First-principles data

Q: What does DFT-r2SCAN give for Ba₂RuH₆ (Fm3̄m, No. 225)?
A: The bulk over shear modulus is 1.97, the longitudinal sound speed is 3.90 km/s, the transverse sound speed is 2.15 km/s, the mean sound speed is 2.39 km/s, the Debye temperature is 293 K and the minimum lattice thermal conductivity is 0.77 W/(m K).

Q: What does DFT-r2SCAN give for Sr₂CuZn₄Ga₃ (P4̄m2, No. 115) (remark: metallic, and in good metals electrons carry most of the heat)?
A: The bulk over shear modulus is 2.40, the longitudinal sound speed is 4.02 km/s, the transverse sound speed is 2.08 km/s, the mean sound speed is 2.33 km/s, the Debye temperature is 257 K and the minimum lattice thermal conductivity is 0.62 W/(m K).

Q: What does DFT-r2SCAN give for Sr₂SnF₈ (C2/m, No. 12)?
A: The bulk over shear modulus is 2.99, the longitudinal sound speed is 4.52 km/s, the transverse sound speed is 2.17 km/s, the mean sound speed is 2.44 km/s, the Debye temperature is 290 K and the minimum lattice thermal conductivity is 0.78 W/(m K).

Task: estimate the r2SCAN+rVV10 result for LiTi₃Se₆ (P3̄m1, No. 164) (remark: metallic, and in good metals electrons carry most of the heat).
Answer: bulk over shear modulus 1.36, longitudinal sound speed 3.91 km/s, transverse sound speed 2.39 km/s, mean sound speed 2.63 km/s, Debye temperature 286 K and minimum lattice thermal conductivity 0.64 W/(m K)

Task: estimate the DFT-r2SCAN result for scandium digermanate (Fd3̄m, No. 227).
Answer: bulk over shear modulus 1.72, longitudinal sound speed 8.95 km/s, transverse sound speed 5.13 km/s, mean sound speed 5.70 km/s, Debye temperature 785 K and minimum lattice thermal conductivity 2.3 W/(m K)

Task: estimate the DFT-r2SCAN result for La₈ScIn₂ (Immm, No. 71) (remark: metallic, and in good metals electrons carry most of the heat).
Answer: bulk over shear modulus 2.54, longitudinal sound speed 2.95 km/s, transverse sound speed 1.50 km/s, mean sound speed 1.68 km/s, Debye temperature 154 K and minimum lattice thermal conductivity 0.31 W/(m K)

Task: estimate the DFT-r2SCAN result for Al₂Ge₂O₇ (C2/c, No. 15).
Answer: bulk over shear modulus 1.79, longitudinal sound speed 7.17 km/s, transverse sound speed 4.06 km/s, mean sound speed 4.51 km/s, Debye temperature 596 K and minimum lattice thermal conductivity 1.7 W/(m K)

Q: What does DFT-r2SCAN give for ZrPd₅Al (P4/mmm, No. 123) (remark: metallic, and in good metals electrons carry most of the heat)?
A: The bulk over shear modulus is 2.42, the longitudinal sound speed is 5.16 km/s, the transverse sound speed is 2.66 km/s, the mean sound speed is 2.98 km/s, the Debye temperature is 352 K and the minimum lattice thermal conductivity is 0.92 W/(m K).

Q: What does DFT-r2SCAN give for Li2SiF6 (P321)?
A: The bulk over shear modulus is 1.71, the longitudinal sound speed is 5.63 km/s, the transverse sound speed is 3.23 km/s, the mean sound speed is 3.58 km/s, the Debye temperature is 502 K and the minimum lattice thermal conductivity is 1.5 W/(m K).

Task: estimate the r2SCAN+rVV10 result for Ca₂LaHfAs₄ (P2/m, No. 10) (remark: metallic, and in good metals electrons carry most of the heat).
Answer: bulk over shear modulus 1.99, longitudinal sound speed 4.42 km/s, transverse sound speed 2.43 km/s, mean sound speed 2.71 km/s, Debye temperature 275 K and minimum lattice thermal conductivity 0.60 W/(m K)

Task: estimate the DFT-r2SCAN result for LaBe₃P₃ (Pnma, No. 62) (remark: metallic, and in good metals electrons carry most of the heat).
Answer: bulk over shear modulus 1.43, longitudinal sound speed 6.76 km/s, transverse sound speed 4.07 km/s, mean sound speed 4.50 km/s, Debye temperature 527 K and minimum lattice thermal conductivity 1.3 W/(m K)

Q: What does r2SCAN+rVV10 give for SrCaCuAl (R3m) (remark: metallic, and in good metals electrons carry most of the heat)?
A: The bulk over shear modulus is 2.88, the longitudinal sound speed is 3.47 km/s, the transverse sound speed is 1.69 km/s, the mean sound speed is 1.90 km/s, the Debye temperature is 180 K and the minimum lattice thermal conductivity is 0.39 W/(m K).